According to DFT (PBEsol), Ga substituting for Zn in LuNiZnIn (F-43m) (1 in 8) has a substitution energy of 0.0 eV. According to DFT (PBEsol), zirconium incorporated on the niobium sublattice (ZrNb) (site 4 of 4) in Nb₆AsP₅ (C2) (1/30 substitution) (remark: doubtful: it includes the strain energy of another functional's geometry) has a substitution energy of -0.3 eV. According to PBE+D3(BJ), tin incorporated on the gallium sublattice (SnGa) (6-fold site) in GaAlGeO₅ (Pc) (1/4 substitution) (remark: doubtful: it includes the strain energy of another functional's geometry) has a substitution energy of 2.1 eV. According to DFT (PBEsol), Cu substituting for Mn in MnS (R-3m) (1 in 14) (remark: doubtful) has a substitution energy of 0.6 eV. At the PET-OMat-S (machine-learned potential) level, Zn substituting for In (site 3 of 3) in In3GaO6 (R3) (1 in 12) shows a substitution energy of 1.6 eV. At the SevenNet-l3i5 (machine-learned potential) level, antimony incorporated on the germanium sublattice (SbGe) (site 5 of 5) in GeC (Cm) (1/15 substitution) shows a substitution energy of 1.4 eV. According to RPBE, niobium incorporated on the molybdenum sublattice (NbMo) in Ti₃MoSi₄ (Pmmm) (-1.5% biaxial strain in the (010) plane (indexed on the ordered cell), 1 in 4) (remark: doubtful: it includes the strain energy of another functional's geometry) has a substitution energy of -0.3 eV. At the DFT (PBE) level, aluminum incorporated on the silicon sublattice (AlSi) (site 1 of 5) in SnGeSi₁₄ (P-42m) (1/28 substitution) shows a substitution energy of 0.6 eV. According to r2SCAN+rVV10, gallium incorporated on the tin sublattice (GaSn) (next to 4 S and 2 Se) in Sn₂S₃Se (Ima2) (1/8 substitution) (remark: doubtful: it includes the strain energy of another functional's geometry) has a substitution energy of 0.7 eV. At the PET-MAD-S 1.6 (machine-learned potential) level, nitrogen incorporated on the carbon sublattice (NC) (next to 6 Nb) in Hf₃Nb₃Al₂C₄ (P-3m1) (1/12 substitution) shows a substitution energy of -0.8 eV. At the MACE-MPA-0 (machine-learned potential) level, Bi substituting for Sb (4-fold site) in B2AlAsSb2 (P3m1) (1 in 8) shows a substitution energy of 0.7 eV. According to DFT (PBE), Cd substituting for Sc in zinc-blende ScN (F-43m) (1 in 16) (remark: doubtful: it includes the strain energy of another functional's geometry) has a substitution energy of 5.6 eV. At the PET-MAD-S 1.6 (machine-learned potential) level, Hf substituting for Ti in ZrTiSi4 (Amm2) (1 in 5) shows a substitution energy of 0.0 eV. At the DFT (PBEsol) level, fluorine incorporated on the oxygen sublattice (FO) (next to 1 Al) in In₂ScAlO₆ (P-6m2) (1/18 substitution) shows a substitution energy of 0.6 eV. At the DFT (PBEsol) level, N substituting for C (site 5 of 6) in NbSiC2 (P3m1) (1 in 18) shows a substitution energy of -1.6 eV. At the PBE+D3 level, P substituting for Te (next to 3 Ga) in InGaTe2 (P-6m2) (1 in 16) (remark: doubtful: it includes the strain energy of another functional's geometry) shows a substitution energy of 0.8 eV.